DFT results

At the rVV10 level, C10H8Cl2F2N2Pt (space group P-1, no. 2) (pressure: 1.5 GPa) shows an average electron effective mass of 1.90 m0. According to r2SCAN, Sc2O3 (space group C2/m, no. 12) has an orientationally averaged effective hole mass (harmonic average) of 2.471 m0.